Formula; Space group; Method; Result
FrAuSe₂; P4/mbm; r2SCAN+rVV10; "mh* (ab plane) 0.90 mₑ; hole effective mass along c 1.1 mₑ"
Tl₃Mn₂SnBr₉; P3̄m1; r2SCAN+U+rVV10; "mh* (ab plane) 1.3 mₑ; hole effective mass along c 4.8 mₑ"
AuCrSnS₃; Cmcm; DFT (r2SCAN); "hole effective mass along the b axis 1.1 mₑ; m*h,a 1.3 mₑ; hole effective mass along c 2.1 mₑ"
HgPuCl6; C2/m; r2SCAN+rVV10; "m*h (∥ [101̄]) 0.77 mₑ; m*h (∥ [101]) 4.3 mₑ; hole effective mass along the b axis 20 mₑ"
V2P2O7; C2/m; r2SCAN+U; "effective mass of holes at 22° to the ab-plane normal 13 mₑ; hole effective mass along the b axis 43 mₑ"
Ba4SiSb4; P42/nmc; r2SCAN+rVV10; "mh* (ab plane) 0.51 mₑ; hole effective mass along c 2.4 mₑ"
CsPbNpTe₃; P2₁/m; r2SCAN+rVV10; "hole effective mass along the b axis 0.28 mₑ; effective hole mass along a direction 2° from the a axis 22 mₑ"
Cr₃SeI₄Cl₃; P3m1; r2SCAN+U+rVV10; "mh* (ab plane) 1.0 mₑ; hole effective mass along c 4.9 mₑ"
Li₂OsO₅; Cc; DFT (r2SCAN); "hole effective mass mh* at 11° from the (100) normal 3.4 mₑ; hole mass 11° off the c-axis 10 mₑ; hole effective mass along the b axis 24 mₑ"
C₇H₃Li₂NO₄; C2/c; r2SCAN+rVV10; "hole effective mass along the b axis 16 mₑ; hole mass 5° off the c-axis 40 mₑ"
C₁₆H₂₈O₂S₂Si₄; P1̄; r2SCAN+rVV10; "effective hole mass along a direction 4° from the a axis 4.6 mₑ; effective hole mass at 13 degrees from the direction perpendicular to the a–c plane 15 mₑ"
C₁₁H₁₀ClCuN₃O₂; P1̄; r2SCAN+rVV10; "effective hole mass along a direction 19 degrees from the crystallographic b axis 7.7 mₑ; hole effective mass mh* at 20° from the (100) normal 9.8 mₑ; effective mass of holes at 4° to the ab-plane normal 13 mₑ"
Ba₃HfV₂O₉; C2; r2SCAN+U; "hole effective mass at 4° from [101̄] 3.0 mₑ; hole effective mass along the b axis 11 mₑ; hole effective mass at 16° from [101] 14 mₑ"
Li₃MnH₇; Cm; DFT (r2SCAN); hole effective mass mh* at 13° from the (100) normal 24 mₑ
AgBiNpS4; Imma; r2SCAN+rVV10; "hole effective mass along c 0.61 mₑ; hole effective mass along the b axis 0.69 mₑ; m*h,a 1.0 mₑ"
Pb₂InBr₅; P2₁/c; r2SCAN+rVV10; "hole effective mass mh* at 2° from the (100) normal 0.72 mₑ; hole mass 2° off the c-axis 1.2 mₑ; hole effective mass along the b axis 1.4 mₑ"
Sr₄TaVO₈; Cmmm; r2SCAN+U; "hole effective mass along the b axis 12 mₑ; hole effective mass along c 24 mₑ; m*h,a 37 mₑ"
C14H20O3; P-1; r2SCAN+rVV10; "hole effective mass at 15° from [101̄] 5.1 mₑ; hole effective mass at 19° from [101] 8.7 mₑ; effective hole mass along a direction 11 degrees from the crystallographic b axis 20 mₑ"
Ac6MnSi2S14; P3; r2SCAN+rVV10; "mh* (ab plane) 5.7 mₑ; hole effective mass along c 6.2 mₑ"
barite-type barium selenate; -; DFT (r2SCAN); "hole effective mass along the b axis 3.1 mₑ; hole effective mass along c 7.0 mₑ; m*h,a 17 mₑ"
K₂Pt(OH)₆; P3̄; r2SCAN+rVV10; "mh* (ab plane) 13 mₑ; hole effective mass along c 2.0 mₑ"
Rb₂NaCrI₆; C2/m; r2SCAN+U+rVV10; "effective hole mass along a direction 12° from the a axis 0.94 mₑ; hole effective mass along the b axis 1.0 mₑ; effective mass of holes at 12° to the ab-plane normal 6.3 mₑ"
CsRb₂Sn₂F₇; C2/m; DFT (r2SCAN); "hole effective mass along the b axis 1.2 mₑ; effective hole mass along a direction 2° from the a axis 1.2 mₑ; effective mass of holes at 2° to the ab-plane normal 3.1 mₑ"
La₇Y₅Nb₄O₂₈; Pm; DFT (r2SCAN); "hole effective mass at 3° from [101̄] 1.1 mₑ; hole effective mass along the b axis 4.4 mₑ; hole effective mass mh* at 23° from the (100) normal 4.7 mₑ"